Computed values

ScIr2NiB [P4/mmm], neutral Ni-on-Ir antisite, 30-atom cell / DFT (r2SCAN) / average outward breathing displacement of the defect's nearest neighbours: -0.109 angstrom / maximum atomic displacement in the host lattice: 0.109 angstrom
Cl2 Cs2 F4 Rh1 [I4/mmm], neutral missing Cl atom, 36-atom cell / DFT (r2SCAN) / average outward breathing displacement of the defect's nearest neighbours: 0.003 angstrom / maximum atomic displacement in the host lattice: 0.117 angstrom
Au1 Cu4 Si1 [C2/m], neutral missing Si atom, 24-atom cell / DFT (r2SCAN) / average outward breathing displacement of the defect's nearest neighbours: -0.040 angstrom / maximum atomic displacement in the host lattice: 0.156 angstrom
S1 Te3 Zn4 [R3m], neutral antisite Zn on the Te sublattice (site 3 of 3), 32-atom cell / DFT (r2SCAN) / average outward breathing displacement of the defect's nearest neighbours: -0.060 angstrom / maximum atomic displacement in the host lattice: 0.082 angstrom
Al3 Co1 [P6<sub>3</sub>/mmc], neutral missing Co atom, 32-atom cell / DFT (r2SCAN) / average outward breathing displacement of the defect's nearest neighbours: -0.009 angstrom / maximum atomic displacement in the host lattice: 0.121 angstrom
Hf4 Se7 Te1 [P3m1], neutral missing Se atom (site 7 of 7), 36-atom cell / r2SCAN+D3(BJ) / average outward breathing displacement of the defect's nearest neighbours: 0.339 angstrom / maximum atomic displacement in the host lattice: 0.363 angstrom
Cu1 H2 O5 Se1 [P-1], neutral missing H atom (site 2 of 2), 36-atom cell / DFT-PBEsol / average outward breathing displacement of the defect's nearest neighbours: 0.523 angstrom / maximum atomic displacement in the host lattice: 0.849 angstrom
BaInTaO5 [C2/c], neutral In-on-Ta antisite, 32-atom cell / hybrid DFT (HSE06) / average outward breathing displacement of the defect's nearest neighbours: 0.147 angstrom / maximum atomic displacement in the host lattice: 0.401 angstrom
N1 Ti3 Zr1 [Pm-3m], neutral antisite Ti on the Zr sublattice, 35-atom cell / DFT (r2SCAN) / average outward breathing displacement of the defect's nearest neighbours: -0.043 angstrom / maximum atomic displacement in the host lattice: 0.051 angstrom
Cu8 Mg3 Zn1 [Cm], neutral missing Cu atom (site 2 of 6), 36-atom cell / DFT (r2SCAN) / average outward breathing displacement of the defect's nearest neighbours: -0.031 angstrom / maximum atomic displacement in the host lattice: 0.052 angstrom
Pb2SSe [Pmmm], neutral Pb vacancy (next to 4 S and 2 Se), 24-atom cell / DFT (r2SCAN) / average outward breathing displacement of the defect's nearest neighbours: 0.107 angstrom / maximum atomic displacement in the host lattice: 0.135 angstrom
Mg5 Sn2 [C2/c], neutral missing Sn atom, 28-atom cell / DFT (r2SCAN) / average outward breathing displacement of the defect's nearest neighbours: -0.167 angstrom / maximum atomic displacement in the host lattice: 0.502 angstrom
SrCuInS3 [Cmcm], neutral Sr vacancy, 36-atom cell / DFT-PBEsol / average outward breathing displacement of the defect's nearest neighbours: 0.036 angstrom / maximum atomic displacement in the host lattice: 0.129 angstrom
Nb1 Ni1 Sn1 [P6<sub>3</sub>/mmc], neutral missing Sn atom, 36-atom cell / DFT (r2SCAN) / average outward breathing displacement of the defect's nearest neighbours: -0.082 angstrom / maximum atomic displacement in the host lattice: 0.269 angstrom
Ga3 In2 P3 S3 [Pm], neutral missing Ga atom (next to 3 P and 1 S), 33-atom cell / DFT (r2SCAN) / average outward breathing displacement of the defect's nearest neighbours: -0.403 angstrom / maximum atomic displacement in the host lattice: 1.379 angstrom
Ir9 Ni1 Ti2 [P4/mmm], neutral missing Ni atom, 48-atom cell / DFT (r2SCAN) / average outward breathing displacement of the defect's nearest neighbours: -0.015 angstrom / maximum atomic displacement in the host lattice: 0.032 angstrom
Ir1 P1 Ti1 [Pnma], neutral antisite P on the Ti sublattice, 24-atom cell / DFT (r2SCAN) / average outward breathing displacement of the defect's nearest neighbours: 0.023 angstrom / maximum atomic displacement in the host lattice: 0.332 angstrom
Cd1 Hg3 S5 Zn1 [Cm], neutral missing Hg atom (site 3 of 3), 30-atom cell / DFT (r2SCAN) / average outward breathing displacement of the defect's nearest neighbours: -0.157 angstrom / maximum atomic displacement in the host lattice: 0.190 angstrom
Cr2 Fe1 O8 Sr1 [P-3m1], neutral missing O atom (1-fold site), 36-atom cell / DFT (r2SCAN) / average outward breathing displacement of the defect's nearest neighbours: 0.465 angstrom / maximum atomic displacement in the host lattice: 0.465 angstrom
C2 S1 Si1 Ti4 [P-6m2], neutral missing S atom, 32-atom cell / DFT (r2SCAN) / average outward breathing displacement of the defect's nearest neighbours: 0.009 angstrom / maximum atomic displacement in the host lattice: 0.076 angstrom
Ag4 Cu1 [I4/mmm], neutral missing Ag atom (next to 8 Ag and 4 Cu), 25-atom cell / DFT (r2SCAN) / average outward breathing displacement of the defect's nearest neighbours: -0.051 angstrom / maximum atomic displacement in the host lattice: 0.091 angstrom
Ga1 Rh6 V1 [P4/mmm], neutral missing Rh atom (next to 2 Ga, 8 Rh and 2 V), 32-atom cell / DFT (r2SCAN) / average outward breathing displacement of the defect's nearest neighbours: -0.025 angstrom / maximum atomic displacement in the host lattice: 0.062 angstrom
HfTa2Nb2C5 [C2/m], neutral C vacancy (next to 1 Hf, 3 Nb and 2 Ta), 30-atom cell / DFT (r2SCAN) / average outward breathing displacement of the defect's nearest neighbours: 0.096 angstrom / maximum atomic displacement in the host lattice: 0.111 angstrom
lanthanum orthoniobate [P2/c], neutral missing Nb atom, 24-atom cell / DFT-PBEsol / average outward breathing displacement of the defect's nearest neighbours: 0.382 angstrom / maximum atomic displacement in the host lattice: 0.952 angstrom